First-principles data

An O atom (of a hydroxyl; neighbours Zn at 1.99 Å (which has 4 O), Zn at 2.04 Å (6 O), In at 2.15 Å (6 O); H at 1.007 Å; 1.01 Å from the defect) at interstitial H (charge +1; as a hydroxyl; nearest metals Zn at 2.3 Å, Zn at 2.3 Å, Zn at 2.6 Å, Zn at 2.6 Å and In at 2.8 Å) in amorphous InGaZnO4 was studied in HSE06 on r2SCAN geometries (remark: such values missed their lab check; a learned potential made the glass), where its ¹⁷O C_Q equals -4.35 MHz and its quadrupole asymmetry parameter η equals 0.29.